monoclinic Hf$_3$PtS$_8$ (space group P2/m), two-dimensional structure, layer count 1 / TASK / mean electron effective mass 0.66 m_e
trigonal InGaSe$_2$ (space group P3m1), two-dimensional structure, number of layers: 2 / rev-vdW-DF2 / mean electron effective mass 0.14 m_e
monoclinic In$_{10}$AlGaP$_{12}$ (space group Cm) / DFT-PBEsol / mean electron effective mass 0.07 m_e
monoclinic MgAg$_2$SnSe$_4$ (space group C2) / DFT (LDA) (remark: doubtful: the gap is so narrow that the bands may be inverted) / mean electron effective mass 0.05 m_e
hexagonal NiCl$_2$ (space group P6$_3$mc) / HISS (remark: doubtful) / mean electron effective mass 1.53 m_e
Cs2BaSn2S4 (space group C2/m) / DFT (r2SCAN) / mean electron effective mass 0.42 m_e
monoclinic ScBi$_2$SbTe$_6$ (space group Pm), two-dimensional structure, number of layers: 2 / r2SCAN+D3(BJ) (remark: doubtful) / mean electron effective mass 0.29 m_e
monoclinic Pd$_2$TeSeO$_6$ (space group Cm) / r2SCAN+rVV10 / mean electron effective mass 1.02 m_e